Simulation summary

Calculations on rhombohedral InGaAl₃N₅ (space group No. 160) with PBEsol yield a formation energy from the elements of -0.96 eV atom⁻¹.

With PBEsol, we obtain for tetragonal Mn₂Co₄In₅Ga (space group No. 139) a formation energy from the elements of 0.10 eV atom⁻¹.

With HSE06, we obtain for tetragonal Mg₆GaSn (space group No. 123) a calculated bandgap energy of 0.00 eV.

Calculations on orthorhombic ScSbGa₂O₆ (space group No. 27) with PBEsol yield an effective mass of electrons of 0.67 m_0.

Calculations on triclinic PbHg₂MgTeS₃ (space group No. 1) with PBEsol yield a cell volume per atom of 27.5 Å³ per atom.

With r2SCAN, we obtain for triclinic ZnInGaTe₂S₂ (space group No. 1) an effective mass of electrons of 0.17 m_0.

With HSE06, we obtain for tetragonal TiRuAuSn (space group No. 119) an average DOS within approximately ±0.2 eV of the Fermi level of 0.686 states/eV per atom and a ⟨v_F⟩ of 3.007 10⁵ m/s.

With LDA, we obtain for orthorhombic V₂Zn₅Fe (space group No. 21) a net magnetization of 0.00 Bohr magnetons per atom.